Task: estimate the r2SCAN result for NaPt2Ga4 (space group Pnma).
Answer: net spin moment 0.00 Bohr magnetons per atom

Q: What does r2SCAN give for Y3Ge7 (space group Cmmm)?
A: The bulk modulus is 79 GPa.

Task: estimate the r2SCAN result for DyPd5Ga (space group P4/mmm).
Answer: V/N 16.8 Å³ per atom

Task: estimate the r2SCAN result for PrZnAl (31-2) (space group C2/m).
Answer: work function φ 3.55 eV

Task: estimate the r2SCAN result for K3YSi2O7 (space group P63/mmc).
Answer: V/N 15.7 Å³ per atom

Task: estimate the HSE06 result for Dy2CdS4 (space group Fd-3m) (remark: 4f levels left out).
Answer: calculated energy gap 2.02 eV
In the lab, it shows a band gap of 2.5 eV (spinel, another study gives 1.20 eV).

Q: What does r2SCAN give for CaMg2Ni9 (space group R-3m)?
A: The formation enthalpy is -0.12 eV/atom.

Q: What does r2SCAN+rVV10 give for PtPb2 (100) (space group I4/mcm)?
A: The specific surface energy is 0.59 J/m^2.

Q: What does r2SCAN give for Ru4Rh5 (space group I4/mmm)?
A: The modulus of elasticity in shear is 188 GPa and the tensile modulus is 468 GPa.

Task: estimate the r2SCAN+rVV10 result for Sc5As4Se (space group Immm).
Answer: formation enthalpy -1.70 eV/atom

Task: estimate the r2SCAN result for the (011) surface of TaMnSi (space group P-62m).
Answer: specific surface energy 2.65 J/m^2

Q: What does the study of a defect (r2SCAN+rVV10, against HSE06's band edges) give for boron on the carbon site in C4H4I2 (space group P-1)?
A: The formation energy of the defect with the Fermi level at mid-gap, under growth conditions that favour it is 0.04 eV.

Task: estimate the evGW0 result for CdAlBiTe (space group Pmn21).
Answer: calculated energy gap 0.83 eV

Task: estimate the r2SCAN+rVV10 result for C15 ScAl2 (space group Fd-3m).
Answer: bulk modulus 96 GPa

Task: estimate the r2SCAN result for a dilute F solute in η-Ta2N3 (space group Pnma).
Answer: enthalpy of solution of F substituting for N -3.67 eV, ΔH_sol(F on N site) at saturation 0.15 eV and change in supercell volume on replacing one nitrogen atom with fluorine 2.9 Å3

Q: What does r2SCAN give for Al7CrRu8O32 (space group P-1)?
A: The bulk modulus is 237 GPa.

Task: estimate the r2SCAN+D3 result for BiTeSe4 (20-1) (space group P2/m).
Answer: work function φ 4.88 eV

Q: What does r2SCAN+rVV10 give for Zr2CoCuGe2 (10-13) (space group P3m1) (no spin)?
A: The specific surface energy is 2.22 J/m^2.

Q: What does r2SCAN+D4 give for HoB (space group R-3m)?
A: The bulk modulus is 87 GPa.

Task: estimate the r2SCAN result for BaGa2Ge2O8 (space group C2/c).
Answer: net spin moment 0.00 Bohr magnetons per atom

Task: estimate the RPBE result for Nb3AlC2 (space group P63/mmc) (compare: elements).
Answer: RPBE equilibrium volume 13.71 Å³ per atom and RPBE formation energy -0.549 eV/atom

Q: What does r2SCAN give for Sc4Ag3Zn (space group P4/mmm)?
A: The modulus of elasticity in shear is 40 GPa and the tensile modulus is 103 GPa.

Task: estimate the r2SCAN result for TlPd3O4 (space group Fm-3m).
Answer: formation enthalpy -0.73 eV/atom

Task: estimate the HSE06 result for La3VO6 (space group Cmc21).
Answer: formation enthalpy -3.34 eV/atom